formula; case; functional; remark; E − 0.75 E(perovskite SrTiO₃) − 0.25 E(perovskite LaScO₃) [meV per formula unit]
perovskite SrTiO3 with 2 La for Sr and 2 Sc for Ti in 8 formula units; one quasi-random cell, stress-free; r2SCAN+rVV10; not checked against measurements; 59.1